DFT results

Formula  Space group  System  Functional  Remark  Result
β-Si3N4(0001) surface terminated with 6.0 NH2 and 6.0 NH per nm²  -  band of the antisymmetric Si-Cl stretch of Cl bonded to Si (mixed with the symmetric Si-N stretch of NH bonded to two Si; 2 modes per cell) at the reacting site after the step N-H* + SiCl4 → N-SiCl3* + HCl, 1.5 nm² per periodic cell  r²SCAN+rVV10  not checked against measurements; the product may have lower forms; less sure, as it couples to atoms that were held  infrared band strength per cell for out-of-plane polarisation 2.5 km/mol
gas-phase dissociative ionization e⁻ + SbCl2(NEt2) → SbCl2⁺ + NEt2 + 2 e⁻  -  -  B2GP-PLYP-D3(BJ)//ωB97X-D3(BJ)  not checked against measurements  thermochemical reaction threshold ΔE(0 K) 10.73 eV
reaction Ti(N(CH3)2)3Cp(g) + 2/3 Si3H8(g) → TiSi2(s) + CpH(g) + 3 CH3NCH2(g) + 11/3 H2(g)  -  -  RPBE//rev-vdW-DF2  this method missed its lab check, putting depositions too far uphill  electronic reaction energy ΔE_r 2.93 eV; Gibbs reaction energy at 200 °C, all gases at 1 bar each -1.45 eV; Gibbs reaction energy at 300 °C, all gases at 1 bar each -2.23 eV; Gibbs reaction energy at 400 °C, all gases at 1 bar each -3.02 eV
monoclinic HfO2  P21/c  Si on Hf's site next to a vacancy of O, on the O site with 3 Hf neighbours at a mean 2.08 Å, net spin 0 μB at charge 0 and 1 μB at charge -1  r²SCAN  -  mass-weighted displacement ΔQ between charge states 0 and -1 5.36 amu^½ Å; maximum atomic displacement between charge states 0 and -1 0.62 Å
Si30C10O55H30 supercell representing OSG (SiCOH) with 1 terminal methyl per 3 Si  -  reaction Si-CH3 + HBr → Si-Br + CH4 of one molecule with one Si-CH3 bond, product state for one representative 1.83 Å Si–C bond, attacked Si initially coordinated by 3 O and 1 C, leaving C by 3 H and 1 Si at 109°, 111° and 112° to that bond  r²SCAN+rVV10  the glass is a bond-switching model  r(Si_attacked–Br_molecule) 2.19 Å
TiSi  Pnma  interstitial Fe  optB86b-vdW on r²SCAN geometries  not checked against measurements  solution energy of Fe relative to bulk Fe 1.97 eV
cyclic C(CH2CH3)(O)CHCCHCH adsorbed on the Ir(100) surface  -  -  rev-vdW-DF2  -  d_min(O–Ir), adsorbate O to surface Ir 2.11 Å; d_min(C–Ir), adsorbate C to surface Ir 2.07 Å; maximum C–C bond distance in the adsorbate 1.56 Å; d(C–O) in the adsorbate 1.50 Å
bare (111)-oriented silver surface  -  ordered monolayer of the phosphonic acid C12H27O3P (R-PO(OH)2 → RPO3* + H2, R = dodecyl), packing density 4.63 molecules/nm², 1 per supercell  r²SCAN+rVV10 on rev-vdW-DF2 geometries  this kind of calculation missed its lab check; such changes were mostly too negative  work function change upon coating 0.70 eV
polar orthorhombic (Pca21) ZrO2 with Sc on 3.12% of the cation sites and H on 1.56% of the anion sites  -  stress-free, one quasi-random Zr31ScO63H cell  r²SCAN+rVV10  -  mean net Bader charge of Sc 2.11 e; mean net Bader charge of Zr 2.69 e; mean net Bader charge of O -1.35 e; mean net Bader charge of H -0.65 e
AlN  -  O_N–O_N pair, charge -2, C1 symmetry, local vibrational mode: the only one, mainly a stretch of Al-O  RPBE at r²SCAN's lattice  may lie within the host's longitudinal optical band  harmonic wavenumber 926 cm⁻¹
amorphous In-Zn-O with In:Zn = 1:3  -  O atom (bonded to 4 Zn; 3.31 Å from the defect) at interstitial H (charge +1; as a hydroxyl; nearest metals Zn at 2.3 Å, Zn at 2.5 Å, In at 2.6 Å, In at 2.9 Å and Zn at 2.9 Å)  LAK on r²SCAN geometries  such values missed their lab check; a learned potential made the glass; includes a lasting rearrangement of the glass  ¹⁷O quadrupole coupling constant (C_Q) -2.78 MHz
GaN  -  B_Ga–Li_Ga pair, charge -1, C1 symmetry, local vibrational mode: the 3rd highest of 9, mostly of atoms other than the defect's B and Li, in a phonon gap  HSE06 at r²SCAN's lattice  its lab check passed, but had no case like this  harmonic wavenumber 500 cm⁻¹
SiO2 film on the Si(111) substrate  -  interstitial H (charge -1; 2.4 Å into the amorphous SiO2 from the interface; nearest its centre are H at 0.0 Å, H at 0.7 Å and O at 2.4 Å) in a stack  PBEsol on HSE06 geometries  atoms' shifts narrowly missed their lab check; one small model of the interface; a bond of the stack has broken  defect-induced initial-state Si 2p core-level shift for one atom 3.8 Å from the defect center -0.17 eV
polar orthorhombic (Pca21) Hf0.5Zr0.5O2 with La on 12.5% of the cation sites and Mo on 6.25% of the cation sites  -  stress-free, one quasi-random Hf13Zr13La4Mo2O64 cell, single domain, axis 1 the long one and 3 along the polarization as counted from fluorite  r²SCAN  not checked against measurements  d33,f of a substrate-clamped film along the c axis -5.99 pm/V
cluster of 5 In atoms on the bare TaC(100) surface  -  adsorbed without reacting with the surface  GGA-PBEsol  the same calculation in r2SCAN+rVV10 missed its lab check  heaped or upright minus flat-lying energy difference 0.27 eV
In(OH)2(H2O)–PH2 + H2O (aqueous In–P cleavage, InP cluster model)  -  extra explicit H2O: 4, medium: pure water, reaction: hydrolysis  LC-ωPBE-D3(BJ)/SMD//B3LYP-D4  this method missed its lab check; the change with temperature is unreliable; the metal has fewer neighbors than in many solids, so may react far more easily than its film; the metal may hold too few waters; ωB97M-V's barriers on metals are below measured ones  log₁₀(k_TST/s⁻¹) per bond (pure H₂O, 80 °C) 0.1; log₁₀(k_TST/s⁻¹) per bond (pure H₂O, 160 °C) 0.4
single interstitial B atom in a-Ta39Al14N47  -  initially placed in the largest voids and relaxed, averaged over sites  r²SCAN  a learned potential made the glass  QTAIM charge of B at the equilibrium position 0.93 e; Bader volume of B at its equilibrium site 5.8 Å³; on-site magnetic moment of boron in its relaxed configuration 0 μB; nearest-neighbor distance of B in the relaxed structure 1.55 Å
NbAl3  I4/mmm, #139  S_i migration, direction of maximum diffusivity, only weakly anisotropic  r²SCAN + harmonic transition-state theory  not checked against measurements; most of the impurity would be trapped at vacancies, so a measured diffusivity would be lower; reaching this path from the most stable site may cost more  log10 of the diffusion coefficient in m²/s at 100 °C -20.3; log10 of the diffusion coefficient in m²/s at 400 °C -14.0; log10 of the diffusion coefficient in m²/s at 800 °C -10.9; effective activation energy of diffusivity, −k_B d(ln D)/d(1/T), at 400 °C 1.09 eV; log₁₀[D₀/(m² s⁻¹)] at 400 °C -5.8
α-Al2O3  -  As_Al, spin-polarized, total moment 0 μB at charge state -2 and 1 μB at charge state -3  DD-r²SCAN  one charge is never the lowest (negative U); the carrier changes its orbital on the way; such barriers missed their lab check, and real ones can be far lower  Marcus barrier for electron capture in charge state -2 0.06 eV
non-crystalline In–Ga–Zn oxide with [In]:[Ga]:[Zn] = 1:4:1  -  Ga atom (bonded to 4 O; 2.69 Å from the defect) at an O vacancy holding two H (charge +2; as one H on metal and a hydroxyl; the missing O was bonded to 3 Ga and 1 Zn; nearest metals Ga at 1.8 Å, Ga at 2.0 Å, Ga at 2.4 Å, Zn at 2.7 Å and Ga at 3.5 Å)  r²SCAN  such values missed their lab check; a learned potential made the glass  ⁷¹Ga NMR quadrupolar coupling parameter C_Q 9.0 MHz; EFG asymmetry parameter η 0.54
diamond(111), with one H on each top C atom, after adsorbing 2.3 HF per nm²  -  removal of one surface atom as CF2(g), 0.88 nm² slab cell  rev-vdW-DF2//r²SCAN+rVV10  not checked against measurements; a rebuilt layer, which a real surface needn't reach; an upper bound  removal energy of the most easily removed site found, with surface species providing any ligands 6.13 eV
monoclinic ZrO2  P21/c  Cl on O's site next to La on Zr's site, charge +1, spin 1/2, on the O site with 3 Zr at a mean 2.09 Å, about C1 symmetry, nucleus: Zr with 6 O at 2.03 to 2.32 Å and 1 Cl at 2.49 Å, 2.32 Å from the atom with the most spin  r²SCAN on HSE06 geometries  this charge is never the stable one  ⁹¹Zr quadrupole coupling constant C_Q 61.3 MHz; spin-up minus spin-down electron count in the atom's Voronoi cell -0.008 electrons
4H-SiC  P63mc  Ga on Si's site next to interstitial H, in its lowest form at each charge  DD-r²SCAN  the pair may not be bound; its two charges lie on unlike sites or axes; not checked against measurements  ε(2-/0) − E_v 2.70 eV; d(E_T − E_V)/dp, 0/-2 level 0 meV/GPa; pressure coefficient of the depth of the (0/-2) charge transition level below the conduction band edge 3 meV/GPa
ordered GeSe0.75S0.25  P-1, #2  Ta_Ge, chemically ordered alloy, 2i lattice site, coordination shell of 1 S and 2 Se with mean radius 2.53 Å  HSE  -  zero-phonon line (ZPL) for electron capture at q = +1 0.73 eV